DFT results

Formula	Symmetry	measured	Method	Remark	Result
Fe2Ga	Immm	-	r2SCAN meta-GGA	-	largest atomic moment 2.68 μB; magnetisation 1.58 T; size of the spin polarisation at Fermi level 25 %; lead of parallel spins over the best other order 81 meV per magnetic atom
Cs$_{3}$MnO$_{3}$	P-1, No. 2	-	r2SCAN+U	-	largest atomic moment 3.14 μB; magnetisation 0.00 T; lead of parallel spins over the best other order -27 meV per magnetic atom
Zr$_{3}$Ti$_{2}$Pt$_{3}$	P6$_{3}$/mcm, No. 193	-	r2SCAN meta-GGA	-	largest atomic moment 0.34 μB; magnetisation 0.00 T; size of the spin polarisation at Fermi level 0.00 %; lead of parallel spins over the best other order -14 meV per magnetic atom
Ca$_{2}$AlGeO$_{6}$	P2$_{1}$/c, No. 14	-	r2SCAN+rVV10	the magnetic order is undecided	largest atomic moment 0.16 μB; magnetisation 0.11 T; size of the spin polarisation at Fermi level 80 %; lead of parallel spins over the best other order 2.6 meV per magnetic atom
CoCu$_{6}$Ga$_{3}$	P4/mmm, No. 123	-	r2SCAN meta-GGA	-	largest atomic moment 0.90 μB; magnetisation 0.08 T; size of the spin polarisation at Fermi level 6 %; lead of parallel spins over the best other order 10 meV per magnetic atom
TiNb$_{3}$Zn	P4mm, No. 99	-	r2SCAN meta-GGA	-	largest atomic moment 0.57 μB; magnetisation 0.00 T; size of the spin polarisation at Fermi level 0.00 %; lead of parallel spins over the best other order -10.9 meV per magnetic atom
CoSnTa$_{2}$O$_{8}$	P-42$_{1}$m, No. 113	-	r2SCAN+U	-	largest atomic moment 2.62 μB; magnetisation 0.00 T; lead of parallel spins over the best other order -3 meV per magnetic atom
Mg$_{9}$Ni$_{16}$O$_{32}$	R3, No. 146	-	r2SCAN+U	-	largest atomic moment 1.65 μB; magnetisation 0.13 T; lead of parallel spins over the best other order -41 meV per magnetic atom
BaLaNiNbO6	P21/m	-	r2SCAN+U	-	largest atomic moment 1.69 μB; magnetisation 0.00 T; lead of parallel spins over the best other order -30 meV per magnetic atom
CaPr$_{2}$YZn$_{2}$	P4/mmm, No. 123	-	r2SCAN meta-GGA	4f moments left out	largest atomic moment 0.24 μB; magnetisation 0.00 T; size of the spin polarisation at Fermi level 0.00 %; lead of parallel spins over the best other order -8 meV per magnetic atom
FeGa$_{2}$N$_{3}$	Cmc2$_{1}$, No. 36	-	r2SCAN meta-GGA	-	largest atomic moment 3.41 μB; magnetisation 0.00 T; lead of parallel spins over the best other order -521 meV per magnetic atom
MnPtAs	F-43m, No. 216	-	r2SCAN meta-GGA	-	largest atomic moment 4.02 μB; magnetisation 0.89 T; size of the spin polarisation at Fermi level 51 %; lead of parallel spins over the best other order 108 meV per magnetic atom
LiVS2	P-3m1	-	r2SCAN meta-GGA	the magnetic order is undecided	largest atomic moment 1.62 μB; magnetisation 0.00 T
chromium difluoride (CrF$_{2}$)	Pbcn, No. 60	CrF2 (distorted rutile, P21/c): ordered moment = 3.96 μB (for Cr)	r2SCAN+U	-	largest atomic moment 3.12 μB; magnetisation 1.22 T; lead of parallel spins over the best other order 3 meV per magnetic atom
BaN2	C2/c	-	r2SCAN+rVV10	-	largest atomic moment 0.21 μB; magnetisation 0.00 T; size of the spin polarisation at Fermi level 0.00 %; lead of parallel spins over the best other order -23.7 meV per magnetic atom
KCuFe(PO$_{4}$)$_{2}$	P2$_{1}$/c, No. 14	-	r2SCAN+U	-	largest atomic moment 4.03 μB; magnetisation 0.00 T; lead of parallel spins over the best other order -24 meV per magnetic atom
BaCo2MnO6	R-3	-	r2SCAN+U	the magnetic order is undecided	largest atomic moment 2.66 μB; magnetisation 0.27 T; lead of parallel spins over the best other order 0.0 meV per magnetic atom
La3ScAlS7	P63	-	r2SCAN meta-GGA	the magnetic order is undecided	largest atomic moment 0.16 μB; magnetisation 0.02 T; size of the spin polarisation at Fermi level 44 %
Tm$_{2}$CrSbO$_{7}$	Imma, No. 74	-	r2SCAN+U	4f moments left out; the magnetic order is undecided	largest atomic moment 2.47 μB; magnetisation 0.27 T; lead of parallel spins over the best other order 0.0 meV per magnetic atom
FeWN$_{2}$	P6$_{3}$/mmc, No. 194	-	r2SCAN meta-GGA	-	largest atomic moment 3.41 μB; magnetisation 1.19 T; size of the spin polarisation at Fermi level 100 %; lead of parallel spins over the best other order 18 meV per magnetic atom
Fe$_{3}$Cu$_{2}$Au$_{3}$	P4/mmm, No. 123	-	r2SCAN meta-GGA	the magnetic order is undecided	largest atomic moment 3.11 μB; magnetisation 0.00 T; size of the spin polarisation at Fermi level 0.00 %; lead of parallel spins over the best other order -3 meV per magnetic atom
Ba$_{4}$InO	Cmcm, No. 63	-	vdW-DF3-opt2	the magnetic order is undecided	largest atomic moment 0.05 μB; magnetisation 0.06 T; size of the spin polarisation at Fermi level 28 %
Y$_{2}$MnTe$_{7}$	Cmmm, No. 65	-	r2SCAN+rVV10	the magnetic order is undecided	largest atomic moment 4.29 μB; magnetisation 0.18 T; size of the spin polarisation at Fermi level 48 %; lead of parallel spins over the best other order 1 meV per magnetic atom
Hg$_{4}$Ni$_{4}$OF$_{13}$	F-43m, No. 216	-	r2SCAN meta-GGA	-	largest atomic moment 1.71 μB; magnetisation 0.00 T; size of the spin polarisation at Fermi level 0.00 %; lead of parallel spins over the best other order -23 meV per magnetic atom
Os$_{3}$O$_{6}$Br$_{4}$	Pmmm, No. 47	-	r2SCAN+rVV10	the magnetic order is undecided	largest atomic moment 0.19 μB; magnetisation 0.05 T; size of the spin polarisation at Fermi level 56 %; lead of parallel spins over the best other order 0.0 meV per magnetic atom
Fe$_{3}$CoSi$_{4}$	P3, No. 143	-	DFT (PBEsol)	the magnetic order is undecided	largest atomic moment 0.56 μB; magnetisation 0.14 T; size of the spin polarisation at Fermi level 17 %; lead of parallel spins over the best other order 1 meV per magnetic atom
La$_{4}$YCu	Cmcm, No. 63	-	r2SCAN meta-GGA	-	largest atomic moment 0.06 μB; magnetisation 0.00 T; size of the spin polarisation at Fermi level 0.00 %; lead of parallel spins over the best other order -20.5 meV per magnetic atom
RbGdHf$_{2}$O$_{6}$	Cmc2$_{1}$, No. 36	-	r2SCAN meta-GGA	-	largest atomic moment 6.90 μB; magnetisation 0.00 T; lead of parallel spins over the best other order -1 meV per magnetic atom
Ba$_{2}$CuO$_{3}$	Cmcm, No. 63	-	r2SCAN+U	-	largest atomic moment 0.54 μB; magnetisation 0.00 T; lead of parallel spins over the best other order -90 meV per magnetic atom
double perovskite Ca$_{2}$FeWO$_{6}$	P2$_{1}$/c, No. 14	-	r2SCAN+U	-	largest atomic moment 3.44 μB; magnetisation 0.00 T; lead of parallel spins over the best other order -7 meV per magnetic atom
MoO(OH)	P2$_{1}$/m, No. 11	-	r2SCAN+U	-	largest atomic moment 1.75 μB; magnetisation 0.00 T
Mn$_{3}$SbTe$_{2}$	Cm, No. 8	-	r2SCAN meta-GGA	the magnetic order is undecided	largest atomic moment 4.35 μB; magnetisation 0.00 T; size of the spin polarisation at Fermi level 0.00 %; lead of parallel spins over the best other order -4 meV per magnetic atom